Computed values

r²SCAN on r²SCAN+rVV10 geometries run on Mg in place of Hf at the 180° domain wall on (100) in polar orthorhombic (Pca21) HfO2, with the tetragonal pattern kept and the polar layers in register, charge -2, defect at (0, 0, 0) of the non-polar parent's cell, one defect per 51 Å² of wall, wall moving with oxygen staying in its cation tetrahedron (remark: not checked against measurements; the fixed cell favours places midway through a step; depends on the cell's width; uncorrected for its images' field, which can attract the wall) finished: domain-wall step barrier through the defect, easier direction = 0.289 eV, barrier to the wall stepping through the defect in the less favorable direction = 0.294 eV, Ea for domain-wall motion past the defect (overall, easy direction) = 0.343 eV, overall DW propagation barrier across the defect site (harder direction) = 0.346 eV
r²SCAN+rVV10 run on Q³ α-cristobalite SiO2(101) surface (4.9 SiOH nm⁻²), band of the O-C stretch of CH2 bonded to C and O (the highest in wavenumber of 3 such; one mode per cell) at the reacting site after the step O-H* + Hf(OEt)4 → O-Hf(OEt)3* + EtOH, 1.6 nm² surface cell (remark: the product may have lower forms) finished: average length of the stretching bonds = 1.409 angstrom, Cartesian interatomic force constant along the bond = 20.0 eV/Å², assigned motion's contribution to the vibrational band = 46 %